First-principles data

## bare (0001) face of ruthenium, reaction Ru(tmm)(CO)3 → Ru(tmm)(CO)3* (between the inhibitors; Ru(tmm)(CO)3 = tricarbonyl(trimethylenemethane)ruthenium) at a full inhibitor layer of butylamine (bound by BuNH2 → C4H10N* + ½ H2; 2.5 per nm²), A = 1.57 nm² per cell
rev-vdW-DF2//r2SCAN+rVV10 results
remark: not checked against measurements; the inhibitors move aside, over an unknown barrier; the top may be a constrained point on the way into the layer
transition-state energy (relative to the separated reactants): 0.69 eV
activation barrier (from the adsorbed state): 1.22 eV

## one additional Li atom in a densified amorphous SiO2 network, charge q = +1, E_F − E_VBM = E_g/2, mean of the per-cell minimum-energy sites
DD-PBE0 on r2SCAN geometries results
remark: not checked against measurements; the glass is a bond-switching model
solution energy (against a free Li atom): -4.01 eV

## the gas-phase dissociative electron attachment e⁻ + Hf(NH2)4 → Hf(NH2)3 + NH2⁻
r2SCAN-D4//ωB97X-D3(BJ) results
remark: not checked against measurements
thermochemical threshold energy at 0 K: 3.81 eV

## Ge, substitutional Ir dopant (Ir_Ge), total magnetic moment 1 μB for q = 0 and 0 μB for q = -1
DD-r2SCAN results
remark: the spin is unsure; such values missed their lab check
vertical emission energy if radiative (electron capture at charge 0): 0.06 eV
vertical photoionization energy (electron release from charge -1): 0.36 eV
vertical emission energy if radiative (hole capture at charge -1): 0.35 eV
vertical photoionization energy (hole release from charge 0): 0.64 eV

## amorphous InGaZnO4 of low density (5.24 g/cm³), O atom (bonded to 1 Ga and 2 Zn at 1.81 to 1.93 Å), defect-free, quenched sample 6
HSE06 on r2SCAN geometries results
remark: such values missed their lab check; a learned potential made the glass
quadrupole coupling C_Q of ¹⁷O: 5.01 MHz

## Al3Sc (space group No. 221), freestanding 0.61-nm-thick (100)-oriented thin film, 3 atomic layers, Al-terminated on both sides, ordered O adlayer of 6 atoms/nm² on the top surface, T = 300 K, transport along [010]
r²SCAN results
remark: not checked against measurements
ballistic conductance per width: 4.58 G₀/nm
ballistic conductance per cross-sectional area: 0.579 ×10¹⁵ S/m²
ratio to the bulk's ballistic conductance per area: 0.997
ratio to the bulk's conductivity (at the same constant relaxation time): 0.751
ratio to the clean film's ballistic conductance (along the same crystal direction): 0.850

## a-In-Ga-Zn-O (In:Ga:Zn = 1:3:2) containing an H_i defect, structure 5, 168 atoms per cell, E_F = E_C, μ = ½E(H2)
HSE06 results
remark: a learned potential made the glass; the activation energy is too high, to judge by measurements
lowest formation energy plus long-range migration barrier (charge +1): 0.66 eV

## Ge-Si bond breaking by HF2⁻(aq) in SiGe modeled as a Ge(SiH3)F2-SiH3 cluster, 3 additional explicit water molecules, 1 M etchant, associative mechanism
ωB97M-V/C-PCM//B3LYP-D4 results
remark: this method missed its lab check; the change with temperature is unreliable; B3LYP-D4 and ωB97M-V disagree, so the saddle may be misplaced; ωB97M-V's barriers for Ge and SiGe are far above those from measured etch rates
log10 of the Eyring rate per bond in s⁻¹ (80 °C, 1 mol/L of etchant): -10.8

## gaseous Cu(OtBu), name: (tert-butoxo)copper
ωB97M-V//ωB97X-D3(BJ) results
Cu 4s share of the extra electron's orbital in the relaxed anion: 71 %
O 2p share of the extra electron's orbital in the relaxed anion: 8 %
Cu 3d share of the extra electron's orbital in the relaxed anion: 4 %
share of the extra electron's orbital in the relaxed anion that lies outside the free atoms' occupied shells: 14 %
root-mean-square radius of the extra electron's orbital in the relaxed anion: 2.3 Å

## isolated system of one neutral silver atom and one neutral hafnium atom, head-on impact, CM-frame energies, lowest electronic state obtained
scalar-relativistic r2SCAN results
remark: not checked against measurements
distance of closest approach (at 300 eV): 0.952 Å
distance of closest approach (at 1000 eV): 0.722 Å
distance of closest approach (at 3000 eV): 0.532 Å

## (41-52) twin boundary in WC-type TaN
r²SCAN results
remark: a lower structure may exist
radius of the largest interstitial hole, to the nearest nucleus: 2.13 Å

## AlN(0001) with 75% of the surface Al atoms terminated by NH2 and 25% by NH3, after replacement of 9.0 NH2/nm² with Br, surface area of 1.00 nm² per cell
r2SCAN+rVV10 results
remark: a rebuilt layer, which a real surface needn't reach; the polar slab has an unscreened field
mean Bader charge (added Br bonded to 1 Al): -0.79 e
mean Br-Al bond length (added Br bonded to 1 Al): 2.320 Å

## formation of CHCHCHCHCH(ad) from an adsorbed Cp ligand on (110)-oriented tungsten
harmonic transition-state theory on r2SCAN+rVV10//rev-vdW-DF2 results
remark: the same calculation in rev-vdW-DF2 missed its lab check on barriers
log10 of the forward rate constant in s⁻¹ (200 °C): 8.3
log10 of the forward rate constant in s⁻¹ (300 °C): 9.1
log10 of the forward rate constant in s⁻¹ (400 °C): 9.7
log10 of the backward rate constant in s⁻¹ (300 °C): 0.7

## gas-phase reaction AlH3(NEtMe2) + NH3 → AlH2(NH2)(NEtMe2) + H2
transition-state theory on ωB97M-V//PBE0-D3(BJ) results
remark: not checked against measurements; the barrier from the reactants' complex may be much higher
log10 of the rate per molecule in s⁻¹ under 100 Pa of the co-reactant (200 °C): -6.1
log10 of the rate per molecule in s⁻¹ under 100 Pa of the co-reactant (300 °C): -4.6
log10 of the rate per molecule in s⁻¹ under 100 Pa of the co-reactant (400 °C): -3.5

## the first transition state in the aqueous cleavage of the Si-C bond of Si(OSiH3)2(OH)-CH3 (a cluster model of a low-k organosilicate) by F⁻, 3 further explicit waters, etchant at 1 mol/L, associative path; at this point: Si-F forms
ωB97M-V/SMD//B3LYP-D4 results
Si-C Wiberg bond order (bond to the leaving group): 0.79
intrinsic atomic orbital charge on the central Si: 1.80 e
intrinsic atomic orbital charge on the leaving C: -0.92 e
Si-F Wiberg bond order (forming bond): 0.19

## clean monoclinic HfO2(-111) slab, C atom (bonded to 2 H, C and Al; C-C 1.54 Å, C-Al 2.00 Å) of intact adsorbed AlEt3, surface concentration Γ = 0.76 nm⁻²
r2SCAN ΔSCF on r2SCAN+rVV10 geometries results
remark: its lab check passed, but had no case like this
core-level C 1s binding energy (from the vacuum level of the adsorbate-free surface, calibrated to one measured line): 288.59 eV

## zircon-type HfSiO4, Si-site vacancy (V_Si), total magnetic moment 3 μB for q = +1 and 2 μB for q = 0
HSE06 results
remark: the same atoms are lower as another defect; the spin is unsure
mass-weighted displacement ΔQ between the charge states (+1/0): 3.54 amu^½ Å
largest displacement of an atom between the charge states (+1/0): 0.18 Å

## I atom transfer from adsorbed SiCl2I2 to the Si-terminated (112) surface of tetragonal WSi2, leaving SiCl2I*
optB88-vdW//rev-vdW-DF2 results
remark: the same calculation in rev-vdW-DF2 missed its lab check
energy of the transition state relative to the gas-phase reactant: -1.70 eV

## MoP (space group No. 187), copper impurity atoms dissolved, element-rich limits at μ_i = μ_i(pure element) or where a vacancy formation energy reaches zero, other compounds neglected
r²SCAN results
remark: this method missed its lab check; this route is in doubt
equilibrium activation energy of diffusion by Mo vacancies, from its most stable site (Mo-rich): 7.13 eV
equilibrium activation energy of diffusion by Mo vacancies, from its most stable site (P-rich): 4.57 eV

## loss of one O atom from adsorbed CO2 to the surface, forming CO* and O*, on Si-terminated Mo3Si(110)
harmonic transition-state theory on RPBE//rev-vdW-DF2 results
remark: the reactant is unbound in this method, so this means little
log10 of the forward rate constant in s⁻¹ (200 °C): 12.3
log10 of the forward rate constant in s⁻¹ (300 °C): 12.6
log10 of the forward rate constant in s⁻¹ (400 °C): 12.8

## a-GaZnO (Ga:Zn = 1:2), O atom (bonded to 1 Ga and 3 Zn at 1.84 to 2.14 Å), defect-free, melt-quenched sample 2
LAK on r2SCAN geometries results
remark: such values missed their lab check; a learned potential made the glass; the sign means little, as η is near 1
quadrupole coupling C_Q of ¹⁷O: -3.21 MHz

## HF/Si0.5Ge0.5(100) adsorption system, clean p(2×2) substrate with buckled dimers, undissociated, 0.82 molecules/nm²
RPBE-D3//r2SCAN+rVV10 results
remark: the same calculation in r2SCAN+rVV10 missed its lab check; one random arrangement of the alloy
adsorption energy (negative if bound): -0.17 eV

## TiSi2 (space group No. 70), Cl interstitial (Cl_i), lowest-energy site, Cl kicks out Si and occupies its site, Cl coordinated by 5 Ti and 10 Si, host Si displaced off-lattice, Cl referenced to gas-phase Cl2
r2SCAN+rVV10 on rescaled r2SCAN geometries results
remark: not checked against measurements
solution energy (without zero-point energy): 3.27 eV
solution energy (with zero-point energy from r2SCAN): 3.29 eV

## amorphous hydrogenated silicon carbonitride (a-SiCN:H) containing 39 at.% hydrogen (Si36N22C28H54 model), reaction Si-N + CH3OH → Si-OCH3 + H-N of one molecule with one Si-N bond, cleavage of one typical 1.72 Å bond between the attacked Si (bonded to 2 N, 2 C) and N (bonded to 3 Si, at 113° and 121° to the cleaved bond)
transition-state theory on r2SCAN+rVV10 results
remark: not checked against measurements; the glass is a bond-switching model; the attacked bond doesn't fully break; no tunnelling or back reaction
log10 of the prefactor in s⁻¹ (including the zero-point term, 900 °C): 10.8

## shorted metal-ferroelectric-metal structure of Pca2_1 Hf0.5Zr0.5O2(001) with W(110) as top and bottom electrodes, 8 cation planes thick, ordered alloy, bcc W strained to fit the film, abrupt single-domain model, polarization counted from cubic fluorite, with Ta in place of all the outermost cations and 1/2 O added for each outermost cation at its top interface, polarized away from the top interface, at the interface that the polarization points away from
r2SCAN+rVV10 results
remark: not checked against measurements; the film reconstructed here
areal density of contacts from the film's O to the electrode's W: 21.5 per nm²
shortest length of contacts from the film's O to the electrode's W: 2.00 Å
mean length of contacts from the film's O to the electrode's W: 2.17 Å
areal density of contacts from the film's Ta to the electrode's W: 25.2 per nm²
shortest length of contacts from the film's Ta to the electrode's W: 2.65 Å
mean length of contacts from the film's Ta to the electrode's W: 3.35 Å

## perovskite CaTiO3 with 3 La for Ca and 3 Al for Ti in 8 formula units, one quasi-random cell, stress-free, space group P1, pseudocubic axes a ≤ b ≤ c
PBEsol on r2SCAN+rVV10 geometries results
remark: this method missed its lab check
optical permittivity along a: 5.49
optical permittivity along b: 5.55
optical permittivity along c: 5.37

## [Ru(NO3)2(H2O)4]⁺(aq), octahedral, doublet, ligand bound by 2 O; ligand, in any protonation state: nitrate
B3LYP-D4/C-PCM with no outer waters results
bond length from Ru to the ligand's O: 2.003 Å
shortest bond length from Ru to water: 2.047 Å
longest bond length from Ru to water: 2.096 Å

## ligand dissociation step Ta(cyclo[CCHCHCHCH])(CO)4(ad) → cyclo[CCHCHCHCH](ad) + Ta(CO)4(ad) on the Si-terminated (10-12) facet of TaSi2
RPBE//rev-vdW-DF2 results
remark: the surface itself rearranges; the barrier may be far too high, as the path may not begin at the reactant's lowest pose
activation barrier from the adsorbed reactant: 0.30 eV

## SrPtGe3 (space group No. 107), r²SCAN geometry
LAK results
ballistic conductance per area (across the (001) plane): 0.367 ×10¹⁵ S/m²
ballistic conductance per area (across the (100) plane): 0.449 ×10¹⁵ S/m²
ballistic conductance per area (across the (110) plane): 0.442 ×10¹⁵ S/m²
ballistic conductance per area (across the (101) plane): 0.445 ×10¹⁵ S/m²
ballistic conductance per area (across the (111) plane): 0.441 ×10¹⁵ S/m²

## zinc-blende AlP (space group F-43m), Ge on Al's site, charge +1, no free-carrier scattering, 1e20 defects/cm³
HSE06 (partly with r2SCAN force constants) + T-matrix and Boltzmann transport results
remark: the same calculation in r2SCAN missed its lab check on dopants that give free carriers; the defect's scattering is probably a little low
lattice thermal conductivity at 300 K (free paths limited by boundaries to 20 nm): 12.1 W/(m K)
lattice thermal conductivity at 300 K (free paths limited by boundaries to 100 nm): 25.9 W/(m K)
lattice thermal conductivity at 300 K (free paths limited by boundaries to 1000 nm): 45.4 W/(m K)

## the transition state of the gas-phase protolysis WH2Cp2 + HCOOH → WH(HCOO)Cp2 + H2, singlet path
ωB97X-D3(BJ) results
H-H distance (forming bond): 0.78 Å
H-H Mayer bond order (forming bond): 0.81

## excess chlorine atom in a-Ta4N5, results from individual cells averaged
r²SCAN results
remark: not checked against measurements; a most stable site has a host atom moved to another place, and a lower one may have been missed; the glass itself settled at a site, which makes this unsure; an unconverged hop may be higher; leaves out a cell with no converged saddle; a learned potential made the glass
zero-point correction to the activation energy of diffusion: -0.01 eV